DFT results

According to HSE, the point defect Ga(Si) in a sheet of silicon monotelluride (sublattice concentration 1/18) (remark: doubtful: it includes the strain energy of another functional's geometry) has a substitution energy of -0.43 eV.

At the r²SCAN+rVV10+SOC level, the point defect Ti(Zr) in Zr3Mo3N4 (#155) (sublattice concentration 1/12) (remark: doubtful: it includes the strain energy of another functional's geometry) shows a substitution energy of -0.04 eV.